Simulation summary

| Compound | Space group | Method | Remark | Formation energy [eV atom⁻¹] |
|---|---|---|---|---|
| Co₄Ir₄Si₃Ge | Pm, No. 6 | HSE06 | doubtful: it includes the strain energy of another functional's geometry | -0.48 |